DFT results

ScCrTeO$_{6}$ (space group P$\bar{3}$1c); HSE06; theoretical E$_{gap}$ 4.09 eV
Pt2InSe3 (space group P-3m1); HSE06 with spin-orbit coupling; topological bandgap E$_{g}$,topo (HSE06) 0.00 eV
Pd2In3 (space group P-3m1); anisotropic Eliashberg theory in r2SCAN; superconducting transition temperature from anisotropic Eliashberg theory in r2SCAN, including any correction for spin-orbit coupling 0.0 K
Zr$_{3}$TiN$_{4}$ (space group Pm$\bar{3}$m); G0W0@r2SCAN; τ$_{e}$ at 2 eV (G₀W₀) 4.2 fs; single-shot GW inelastic MFP of excited electrons at 2 eV 2.0 nm; single-shot GW inelastic MFP of excited electrons at 5 eV 1.0 nm; G0W0 quasiparticle lifetime of holes 2 eV below the Fermi level 4.3 fs; G0W0 hole inelastic mean free path at 2 eV 3.8 nm
Ag$_{5}$InSn (space group P2$_{1}$/m); r²SCAN; heat of formation -0.01 eV atom⁻¹
Cd$_{2}$Ni$_{3}$O$_{8}$ (space group C2/m); r2SCAN+U; four-phonon scattering fraction for heat-carrying modes at room temperature from the Boltzmann transport equation with r2SCAN+U 3.8 %
InSbS3 (space group P21/m); r2SCAN's bands fitted to HSE06's (with spin-orbit coupling); band gap used in the calculation (HSE06 with spin-orbit coupling) 1.32 eV
defect chalcopyrite ZnGa$_{2}$S$_{4}$ (space group I$\bar{4}$); fully quasi-harmonic phonons in HSE06 (with r2SCAN's k-mesh correction); HSE06 fully quasi-harmonic mean linear CTE at room temperature 8.0 ×10⁻⁶ K⁻¹